First-principles data

Formula; Case; Method; Remark; IIR per cell (in-plane, x + y) [km/mol]
hydroxylated α-cristobalite SiO₂(101) (single silanols, 4.9 OH/nm²); "band of the Si-O stretch of OH bonded to Si (mixed with the bend of OH bonded to Si; motion of the slab's own bonds; 6 modes per cell) at the reacting site after the step Hf-O-H* + TiCl4 → Hf-O-TiCl3* + HCl (earlier: HfCl4 binds at O-H and loses Cl as HCl, then H2O replaces the grafted group's Cl with OH, releasing HCl (three times)), cell area 1.6 nm²"; PBEsol; "not checked against measurements; the product may have lower forms; rough, from few k-points"; 580